Calculated properties

PaI5Br in Imm2 was studied in r²SCAN+rVV10, where its calculated band gap equals 0.00 eV.

Within hybrid DFT (HSE06), hexagonal PrBr3 in P6_3/m (remark: 4f levels left out) is found to have a calculated band gap of 4.50 eV.

orthorhombic CsRb2MgCl5 in Immm was studied in hybrid DFT (HSE06), where its calculated band gap equals 6.09 eV.

Within hybrid DFT (HSE06), triclinic FrHfCl14 in P1 is found to have a calculated band gap of 0.07 eV.

orthorhombic Rb2LiTaSe4 in Fddd was studied in r²SCAN+rVV10, where its calculated band gap equals 2.34 eV.

orthorhombic Zr3CuO in Cmcm was studied in DFT (r2SCAN), where its calculated band gap equals 0.00 eV.

Fr3PbHg2F9 in P-3m1 was studied in hybrid DFT (HSE06), where its calculated band gap equals 2.71 eV.

cuspidine-type Sr4Si2O7F2 was studied in hybrid DFT (HSE06), where its calculated band gap equals 6.08 eV.

rhombohedral Fe3ZnSb12 in R-3 was studied in hybrid DFT (HSE06), where its calculated band gap equals 0.00 eV.

tetragonal K3V(O2)4 in I-42m was studied in hybrid DFT (HSE06), where its calculated band gap equals 3.06 eV.

Within hybrid DFT (HSE06), monoclinic RbPaOCl4 in C2/m is found to have a calculated band gap of 4.50 eV.

Within hybrid DFT (HSE06), rhombohedral LiSr2InBr6 in R3 is found to have a calculated band gap of 4.01 eV.